First-principles data

wurtzite GaN in P63mc, B on Ga's site next to P on N's site, charge 0, Cs symmetry, local vibrational mode: the 2nd highest of 7 by r²SCAN (remark: may lie within the host's longitudinal optical band) -> harmonic wavenumber 754 cm-1, harmonic wavenumber (¹⁰B in place of ¹¹B at the defect's B) 767 cm-1, harmonic wavenumber (¹⁵N in place of ¹⁴N at an N 1.65 Å from the defect's B) 750 cm-1
Si(100)-(2×1) with the dangling bond of each dimer atom saturated by H, band of the bend of CH bonded to two C and Ru (mixed with the C-C stretch of CH bonded to two C and Ru; the highest in wavenumber of 6 such; 2 modes per cell) at the reacting site after the step Si-H* + RuCp2 → Si-Ru(C5H5)* + CpH, 1.2 nm² cell by r2SCAN+rVV10 (remark: the product may have lower forms) -> harmonic wavenumber (intensity-weighted mean) 1431 cm-1, harmonic wavenumber with D in place of H 1308 cm-1
hydroxylated α-Al₂O₃(0001) slab bearing 15.3 bridging OH per square nanometer of surface, band of the O-H stretch of OH bonded to two Al (the higher in wavenumber of 2 such; 3 modes per cell) at the reacting site before the step O-H* + SiPh(OMe)3 → O-SiPh(OMe)2* + MeOH, 1.4 nm² cell by r2SCAN+rVV10 (remark: such values missed their lab check in r2SCAN+rVV10) -> harmonic wavenumber (intensity-weighted mean) 3865 cm-1, anharmonic wavenumber (Morse estimate) 3678 cm-1, harmonic wavenumber with D in place of H 2813 cm-1
hydroxylated α-quartz SiO₂(0001) with 9.7 geminal Si–OH per nm², band of the symmetric C-H stretch of CH3 bonded to Si (3 modes per cell) at the reacting site after the step O-H* + SiMe3(NMe2) → O-SiMe3* + HNMe2, 1.4 nm² cell by r2SCAN+rVV10 (remark: such values missed their lab check in r2SCAN+rVV10; the product may have lower forms) -> harmonic wavenumber (intensity-weighted mean) 3015 cm-1, anharmonic wavenumber (Morse estimate) 2888 cm-1, harmonic wavenumber with D in place of H 2167 cm-1
zircon (ZrSiO₄), complex formed by an oxygen vacancy and a hydrogen interstitial (V_O–Hᵢ), charge -3, C1 symmetry, local vibrational mode: the 3rd highest of 3, in a phonon gap by RPBE at r2SCAN's lattice (remark: its lab check passed, but had no case like this; may lie within the host's longitudinal optical band) -> harmonic wavenumber 700 cm-1
bare Rh(111), band of the antisymmetric Rh-N stretch of NH bonded to N and two Rh (one mode per cell) at the reacting site after the step N2H4 → NHNH2* + H* (N2H4 dissociates at a bond to H), 1.0 nm² cell by GGA-PBEsol (remark: such values missed their lab check in r2SCAN+rVV10; the product may have lower forms) -> harmonic wavenumber 375 cm-1
β-Si3N4(0001) with 6.0 NH2 and 6.0 NH per nm², band of the symmetric Si-Cl stretch of Cl bonded to Si (mixed with the skeletal bend at SiH bonded to two Cl and N; one mode per cell) at the reacting site after the step N-H* + SiHCl3 → N-SiHCl2* + HCl, 1.5 nm² cell by r2SCAN+rVV10 (remark: such values missed their lab check in r2SCAN+rVV10; the product may have lower forms; less sure, as it couples to atoms that were held) -> harmonic wavenumber 506 cm-1, harmonic wavenumber with D in place of H 499 cm-1
a-InGaZnO₄ with 6.9 surface OH sites per nm², band of the bend of OH bonded to Ga and In (the highest in wavenumber of 3 such; one mode per cell) at the reacting site before the step O-H* + O-AlMe2* → (O)2AlMe* + CH4 (earlier: AlMe3 monomer binds at O-H and loses Me as CH4), 1.2 nm² cell by GGA-PBEsol (remark: such values missed their lab check in r2SCAN+rVV10; one small patch, and a learned potential made the glass) -> harmonic wavenumber 1040 cm-1